DFT results

| compound | space group | theory | energy of formation [eV/atom] |
|---|---|---|---|
| Ti3LiO2 | P63/mmc | r2SCAN meta-GGA | -1.90 |
| Zr7Na2N10 | C2/m | r2SCAN meta-GGA | -1.61 |
| TiScSb | P-62m | r²SCAN+rVV10 | -0.77 |
| Cd8V16C11 | R-3m | DFT (PBEsol) | -0.44 |
| SnInIr | F-43m | r²SCAN+rVV10 | -0.29 |
| Al2Sc4O9 | P-3c1 | r2SCAN meta-GGA | -3.61 |
| Mo2Zr34O37 | Amm2 | r2SCAN meta-GGA | -2.81 |
| AlBiSr2O6 | R-3 | HSE06 hybrid DFT | -2.27 |
| Li5Ta6Se12 | P-31m | r2SCAN meta-GGA | -1.14 |
| Mo3CsTe3 | P63/m | r²SCAN+rVV10 | -0.61 |
| LiAlSiTeSe3 | P1 | r²SCAN+rVV10 | -0.80 |
| Fe4GaAl5 | Pmmm | r2SCAN meta-GGA | -0.14 |
| LaScB2O6 | P21 | r2SCAN meta-GGA | -3.27 |
| V3PdZn4Mg24O32 | Immm | r²SCAN+U | -2.68 |
| NaCuHgHfO4 | P2/c | r2SCAN meta-GGA | -1.97 |
| Al12Ba7K2O24Te | R3m | r2SCAN meta-GGA | -3.12 |